1. monoclinic HfO2 in P21/c, F on O's site next to Lu on Hf's site, on the O site with 3 Hf neighbours at a mean 2.08 Å, net spin 0 μB at charge 0 and 1 μB at charge -1: HSE06 (remark: depends on the cell's size; such values missed their lab check) Franck–Condon relaxation energy in charge state 0 after a vertical transition from charge state -1 1.03 eV, HR factor, q = 0, starting at the q = -1 geometry 26, effective phonon energy at charge 0, 0/-1 configuration coordinate 34 meV, effective phonon energy at charge -1, 0/-1 configuration coordinate 30 meV
2. C in Fd-3m, No. 227, S-vacancy complex, net spin moment: 0 μB for charge 0, 1 μB for charge -1: HSE06 (remark: such values missed their lab check) Franck–Condon relaxation energy in charge state 0 after a vertical transition from charge state -1 0.21 eV, HR factor, q = 0, starting at the q = -1 geometry 2.3, effective phonon energy at charge 0, 0/-1 configuration coordinate 91 meV, Franck–Condon relaxation energy in charge state -1 after a vertical transition from charge state 0 0.21 eV, HR factor, q = -1, starting at the q = 0 geometry 2.3, effective phonon energy at charge -1, 0/-1 configuration coordinate 91 meV
3. 4H-SiC in P6_3mc, No. 186, substitutional N impurity at the C site paired with interstitial N, at the k site of the C sublattice, magnetization 1 μB (charge state +1) and 0 μB (charge state 0), metastable geometry in charge state 0: HISS (remark: it has rearranged away from the named sites; such values missed their lab check) Franck–Condon relaxation energy in charge state +1 after a vertical transition from charge state 0 1.43 eV, HR factor, q = +1, starting at the q = 0 geometry 26, effective phonon energy at charge +1, +1/0 configuration coordinate 53 meV, Franck–Condon relaxation energy in charge state 0 after a vertical transition from charge state +1 1.10 eV, HR factor, q = 0, starting at the q = +1 geometry 18, effective phonon energy at charge 0, +1/0 configuration coordinate 58 meV
4. InGaZnO4 in P2/m, No. 10, Ga-on-Zn antisite paired with an In monovacancy, ordered-cation cell, In site, coordination number 6 (O), d_avg = 2.19 Å, M = 2 μB (q = 0), M = 1 μB (q = -1): HISS (remark: one charge is never the lowest (negative U); the same atoms are lower as another defect; such values missed their lab check) Franck–Condon relaxation energy in charge state 0 after a vertical transition from charge state -1 1.44 eV, HR factor, q = 0, starting at the q = -1 geometry 48, effective phonon energy at charge 0, 0/-1 configuration coordinate 27 meV, Franck–Condon relaxation energy in charge state -1 after a vertical transition from charge state 0 1.55 eV, HR factor, q = -1, starting at the q = 0 geometry 45, effective phonon energy at charge -1, 0/-1 configuration coordinate 31 meV
5. monoclinic ZrO2, O self-interstitial, net spin moment: 1 μB for charge +1, 0 μB for charge 0: DD-r²SCAN (remark: one charge is never the lowest (negative U); from an extrapolated curve; such values missed their lab check) Franck–Condon relaxation energy in charge state +1 after a vertical transition from charge state 0 1.36 eV
6. beta-Si3N4, substitutional Hf impurity at the Si site paired with a N monovacancy, N site type: 3 × Si at mean 1.73 Å, spin polarization 0 μB at q = +3 and 1 μB at q = +2, metastable minimum used for q = +2: r2SCAN (remark: one charge is never the lowest (negative U); one charge would lose its carrier to a band; from an extrapolated curve; such values missed their lab check) Franck–Condon relaxation energy in charge state +3 after a vertical transition from charge state +2 1.30 eV
7. cassiterite (SnO2), substitutional N impurity at the O site, net spin moment: 0 μB for charge +5, 1 μB for charge +4: r2SCAN (remark: it has rearranged away from the named sites; the same atoms are lower as another defect; an unsure charge correction; one charge would lose its carrier to a band; from an extrapolated curve; such values missed their lab check) Franck–Condon relaxation energy in charge state +5 after a vertical transition from charge state +4 1.22 eV, HR factor, q = +5, starting at the q = +4 geometry 45
8. wurtzite GaN, substitutional F impurity at the N site paired with a substitutional Sc impurity at the Ga site, net spin moment: 0 μB for charge +2, 1 μB for charge +1: r2SCAN (remark: one charge is never the lowest (negative U); from an extrapolated curve; such values missed their lab check) Franck–Condon relaxation energy in charge state +1 after a vertical transition from charge state +2 1.17 eV